First-principles data

When Y3CrC3 in Cmcm is calculated with DFT-PBEsol, the B0 is 125 GPa.
When V2MnSi6 in #21 is calculated with DFT-r2SCAN, the mean atomic volume is 12.1 Å³/atom.